First-principles data

With HSE06 on r2SCAN+rVV10 geometries, we obtain for the polar Pca2₁ phase of HfO2 with 3.12 cat.% Mg and compensating vacancies on 1.56% of O sites ((001) epitaxial film, biaxial strain of -1%, alloy modelled by one Hf31MgO63 SQS, spatially uniform switching by oxygen transit through the metal planes, via Pbcm) a theoretical band gap (at the transition state) of 5.10 eV.
With HSE06 on r2SCAN+rVV10 geometries, we obtain for the tetragonal polymorph of Hf0.5Zr0.5O2 (P42/nmc) with cerium replacing 6.25% of the host cations (in-plane lattice fixed to the polar phase's (111) plane at +1% biaxial strain, most stable orientation of this phase, one Hf15Zr15Ce2O64 special quasirandom structure) (remark: not checked against measurements) a theoretical band gap (counting any defect levels) of 4.24 eV.